With rev-vdW-DF2, we obtain for RhCp(CO)2 adsorbed on Rh(211) precovered with 7.9 NH per nm² (1.78 nm² cell) (remark: this method missed its lab check on clean surfaces; an adsorbate's ring lies on the surface, and has nearly left its metal; a bond is so stretched that an adsorbate may be little more than its pieces; it may split as it lands) a change in adsorption energy relative to the clean surface (positive = weaker binding) of 1.82 eV.
Calculations on the etch step (*Si)2(*SiF)SiF → the surface without it + SiF2(g) (SiF2 leaving, with its neighbour's F; biaxially strained by +2%) on Si(100)-(2×1):F with one F per dimer atom (1.23 nm² cell) with r2SCAN+rVV10 (remark: for the first to leave a perfect terrace) yield a ΔZPE of reaction to the separated products of -0.13 eV.
Calculations on the ligand transfer F* + BF2Cl → Cl* + BF3, which hands Cl to a top Hf atom (originally bonded to 6 F) on HfF4(100) (1.52 nm² cell) with HSE06-D3(BJ)//r2SCAN+rVV10 (remark: not checked against measurements) yield an energy of adsorption before the reaction step (negative if bound) of -0.61 eV, a net reaction energy including product desorption, relative to the separated reactants of -0.46 eV, a reaction energy from the separated reactants to the adsorbed products, before desorption of -0.58 eV and an energy to desorb the gaseous product of 0.12 eV.
With HSE06 ΔSCF on r2SCAN+rVV10 geometries, we obtain for a C atom (in C8H12Pt; bonded to H and 2 C, and to Si of the surface) of reacted Pt(MeCp)Me3 (split into C9H15Pt (on N and Si) and H (on N)) on clean β-Si₃N₄(0001) slab (coverage 0.67 per nm²) (remark: its lab check passed, but had no case like this; the surface is metastable, as it has a lower form; other products may be lower) a BE(C 1s) relative to E_vac of the surface prior to adsorption (single-line experimental calibration) of 289.90 eV.
Calculations on the reaction Al* + 3 F* + 3 CH3COOH(g) → Al vacancy + Al(CH3COO)3(g) + 3 HF(g) at a top Al atom (originally bonded to 3 O and 3 F) on fluorinated alpha-Al₂O₃(0001), 15.3 F/nm² (1.37 nm² cell) with r2SCAN+rVV10 (remark: this method missed its lab check on which materials etch) yield a ΔE_rxn per atom removed (overall reaction) of 4.42 eV.
With r2SCAN+rVV10, we obtain for a free-standing (100) film of 7 cation layers cut from rock salt (Fm-3m) MgO (3×3 cell, bare, doped with 1 Be for Mg per 79 Å² cell, dopants in the middle layers) (remark: not checked against measurements; the k-mesh can miss a band edge) an E_vac − E_VBM at the surface with the higher E_vac of 5.49 eV, an ionisation energy I measured to the lower of the slab's two vacuum levels of 5.16 eV, an electron affinity of the surface with the higher vacuum level of 1.51 eV, an EA (lower-vacuum-level face) of 1.19 eV and a calculated band gap (counting any surface states) of 3.98 eV.
Calculations on Al on Ti's site next to F on O's site in rutile TiO2 in P42/mnm (charge -1, spin 1/2, about C1 symmetry, nucleus: Al with 5 O at 1.87 to 1.95 Å and 1 F at 1.91 Å, part of the defect, 3.48 Å from the atom with the most spin) with r2SCAN on HSE06 geometries yield a ²⁷Al nuclear quadrupole coupling constant (NQCC) of -4.50 MHz and a Voronoi spin population of the atom of 0.000 electrons.
Calculations on the Zr_{Hf}–v_{O} center in baddeleyite-type hafnium dioxide (charge -1, spin 1/2, on the O site with 4 Hf at a mean 2.20 Å, about C1 symmetry, nucleus: Zr with 6 O at 2.12 to 2.28 Å, part of the defect and with the most spin) with HSE06 (remark: hardly checked against measurements for such a metal; much of the isotropic part may be the PAW potential's error; the isotropic part is numerically unsure by about 3 MHz; the orbital term is left out, and may be large; the isotropic part lacks core polarization) yield a smallest-magnitude principal value of the ⁹¹Zr hyperfine tensor of 22.4 MHz, a ⁹¹Zr hyperfine interaction tensor eigenvalue of second-largest magnitude of 45.4 MHz and an A(⁹¹Zr) principal value (largest in magnitude) of 67.7 MHz.